bare Si(100) with asymmetric dimers in a p(2×2) arrangement, reaction HfCp(NMe2)3 → Hf(C5H5)(NMe2)2* + NMe2* (dissociative adsorption), slab model with a 1.18 nm² lateral cell by r2SCAN+rVV10 (remark: this method missed its lab check on barriers; a barrierless path may exist; a higher saddle may lie on the way; a lower path may exist; the saddle covers only a later part of the step) -> activation energy relative to the initial point of the path 0.13 eV, relative energy of the transition state (zero = separated reactants) -2.20 eV, reverse barrier height Eb,rev 0.62 eV, overall reaction barrier, maximum energy rise from any state to a subsequent state 0.13 eV
BH3/Rh(211) by detailed balance with unit sticking on rev-vdW-DF2 (remark: this method missed its lab check on binding energies) -> log10 of the rate constant for desorption in s⁻¹ at 200 °C -12.5, log10 of the rate constant for desorption in s⁻¹ at 300 °C -7.4, log10 of the rate constant for desorption in s⁻¹ at 400 °C -3.9
H at an interstitial site in low-density amorphous InGaZnO4, ρ = 5.24 g cm⁻³, in charge state +1, bonded as H–O(Zn)2(In) with O–Zn 1.97, 2.17 Å and O–In 2.20 Å, next O 2.48 Å from H by r2SCAN (remark: a learned potential made the glass; this method's wavenumbers just missed their lab check) -> harmonic O–H bond-stretching wavenumber 3676 cm^-1, oxygen–hydrogen bond length 0.970 Å, Bader charge of H 0.58 e
a-SiO2 in the dried state (surface concentration of free OH: 1.4/nm²) with Si sites that are strained and exposed, HfCl4 adsorbed on a full inhibitor layer of butanethiol (bound by BuSH → C4H9S* + H*; 0.7 per nm²), 1.45 nm² of surface per supercell by r2SCAN+rVV10 (remark: one patch of a glass that a learned potential made; the slab has a lower form) -> smallest separation between an Cl atom of the molecule and an H atom of an inhibitor 2.38 Å, shortest Hf–O distance between the molecule and the surface (Hf in the molecule, O in the surface) 2.46 Å, Hf height of the precursor above the pristine layer's top heavy atom 0.3 Å, net Bader charge of the adsorbed molecule -0.02 e
Ru (0001), bare, reaction Hf(NEtMe)4 → Hf(NEtMe)3* + NEtMe* (Hf(NEtMe)4 = tetrakis(ethylmethylamido)hafnium) at a full inhibitor layer of (dimethylamino)trimethylsilane (bound by SiMe3(NMe2) → SiC5H14N* + ½ H2; 1.9 per nm²), 1.57 nm² of surface per supercell by r2SCAN+rVV10 (remark: not checked against measurements; from a constrained structure, not a true saddle; the inhibitors move aside, over an unknown barrier) -> ΔETS (vs. separated reactants) 1.74 eV, activation barrier relative to the adsorbed state 2.45 eV, ΔETS, inhibited minus uninhibited surface, each at its best site 4.83 eV
Cl substituting for Co at the coincidence interface of B20 CoSi(001) with Ti-terminated TiN(111), one solute atom per 1.15 nm², matched at 6:15 surface cells, rotated by 0°, TiN strained by 1.5% and -2.4% by RPBE (remark: the same calculation in r2SCAN missed its lab check; an idealized interface, with no sites tried inside the TiN; the interface was relaxed in a higher electronic state; the conductor would break within itself first) -> change in ideal work of separation per segregant atom, Rice-Wang thermodynamic model, segregant on the CoSi fracture surface (negative if embrittling) -3.76 eV
amorphous indium gallium zinc oxide with an atomic ratio of In:Ga:Zn = 1:1:4, In atom (bonded to 5 O at 2.05 to 2.24 Å), defect-free, melt-quenched sample 1 by HSE06 on r2SCAN geometries (remark: such values missed their lab check, which had only other elements; a learned potential made the glass) -> ¹¹⁵In nuclear quadrupole coupling constant (C_Q) 347 MHz
gas-phase dissociative electron attachment e⁻ + SiH2(iPr) → SiH(iPr) + H⁻ by ωB97M-V//ωB97X-D3(BJ) (remark: not checked against measurements) -> minimum energy thermochemically required for the reaction at 0 K 1.96 eV